Task: estimate the PBEsol on HSE06 geometries result for N on O's site next to Na on Mg's site in MgO (Fm-3m) (charge -1, spin 1/2, about C4v symmetry, nucleus: Mg with 5 O at 2.09 to 2.14 Å and 1 N at 2.12 Å, 2.12 Å from the atom with the most spin, mean of 4 alike).
Answer: quadrupole coupling eQVzz/h of ²⁵Mg -5.43 MHz and net spin on the atom (in its Voronoi cell) -0.002 electrons